Computed values

## Al5As3GaSb3 in P3m1, substitutional phosphorus on the arsenic site (PAs) (next to 1 Al and 3 Ga), 1 in 12
hybrid DFT (HSE06) results
theoretical largest E_g near the Fermi energy: 0.704 eV
theoretical energy gap between occupied and unoccupied states: 0.704 eV

## C6Nb2Sc3Ta (010) in C2/m, 9.5 Å film
hybrid DFT (HSE06) results
theoretical energy gap: 0.00 eV

## BCrW (100) in Immm, 7.6 Å film
hybrid DFT (HSE06) results
remark: doubtful: it includes the strain energy of another functional's geometry
surface formation energy: 4.33 J/m^2

## Fe5GaGe2 in I4/mmm
PBEsol+DMFT results
largest lasting magnetic moment of any d shell in the paramagnetic regime: 2.293 μ_B
largest equal-time local magnetic moment of any d shell: 2.570 μ_B

## As4Ca5P4 (010) in C2/m, 12.1 Å film
DFT (LDA) results
remark: doubtful: it includes the strain energy of another functional's geometry
surface formation energy: 0.70 J/m^2

## Rb2Te5 in C2/m, (110) surface, 6.7 Å film
hybrid DFT (HSE06) results
theoretical energy gap: 1.76 eV

## Ag2Ca3Zn (100) in Cmmm, 12.8 Å film
hybrid DFT (HSE06) results
electron work function: 2.86 eV

## Al7Cu2Sc3 in C2/m, neutral scandium vacancy (VSc) (16-fold site), 36-atom cell
DFT (r2SCAN) results
density of states within about 0.4 eV of the Fermi energy: 0.388 states/eV per atom

## Hf5Ge4 in P63/mcm, neutral Ge vacancy (8-fold site), 36-atom cell, Ge-rich
DFT (PBEsol) results
formation enthalpy: 1.18 eV

## BeGeAs2 in I-42d
DFT (r2SCAN) results
effective mass of electrons: 0.31 m0

## H4K2Pt (100) in P4_2/mnm, 11.1 Å film
DFT (LDA) results
remark: doubtful: it includes the strain energy of another functional's geometry
surface formation energy: 0.27 J/m^2

## BLa2Pd4Pt2 in I4/mmm, neutral lanthanum self-interstitial (La_i), 36-atom cell, from the pure elements
DFT (r2SCAN) results
formation enthalpy: 3.11 eV

## Mo4SSe6Te in Pm, neutral molybdenum vacancy (VMo) (site 4 of 4), 24-atom cell, from the pure elements
rVV10 results
remark: doubtful: the cell, or its vacuum, may be too small for this result
formation enthalpy: 4.35 eV

## W4MoGe5Si5 in Cm
DFT (r2SCAN) results
density of states within about 0.4 eV of the Fermi energy: 0.151 states/eV per atom

## NbO4Y (010) in P2/c, 16.2 Å film
DFT (r2SCAN) results
surface formation energy: 1.45 J/m^2

## Si3Ti2 in P6_3/mmc, neutral titanium vacancy (VTi), 40-atom cell, Si-rich
DFT (PBEsol) results
formation enthalpy: 2.12 eV

## LuH2Br in R-3m, sheet, 2 layers
HSE06+D3 results
electron affinity (EA): 2.80 eV

## SnGe3Se8 in C2, neutral Ge vacancy (site 1 of 2), 36-atom cell, from the pure elements
r2SCAN+D3(BJ)-ATM+SOC results
remark: doubtful: it includes the strain energy of another functional's geometry
formation enthalpy: 2.95 eV

## Ni5Sc4Zr (110) in P4/mmm, 8.8 Å film
hybrid DFT (HSE06) results
electron work function: 3.48 eV

## Mn2AuN in R-3m
DFT (PBEsol) results
theoretical energy gap: 0.00 eV

## Y3Al in Pm-3m, (311) surface, 8.5 Å film
r2SCAN+SOC results
density of states within about 0.2 eV of the Fermi energy: 1.256 states/eV per atom

## CaO2Zn (001) in Pnma, 10.7 Å film
DFT (LDA) results
ionization potential (IP): 6.34 eV

## LaIrSbO in P4/nmm, (100) surface, 12.6 Å film
SevenNet-l3i5 (machine-learned potential) results
surface formation energy: 0.75 J/m^2

## AlGa3P4 in C222_1, substitutional lead on the aluminum site (PbAl), 1 in 8
hybrid DFT (HSE06) results
theoretical largest E_g near the Fermi energy: 1.584 eV
theoretical energy gap between occupied and unoccupied states: 0.000 eV